DFT results

According to HSE, Rb4Al5In [Imm2] (remark: doubtful: the cell and its end members may not have kept one structure) has an E_mix (ref. Rb2In3 and Rb2Al3, both I4/mmm) of 15.35 meV per atom.

According to PBEsol+D3(BJ), ordered Rb2Al0.5In2.5 [I4mm] (remark: doubtful: it includes the strain energy of another functional's geometry) has an E_mix (ref. Rb2In3 and Rb2Al3, both I4/mmm) of 27.97 meV per atom.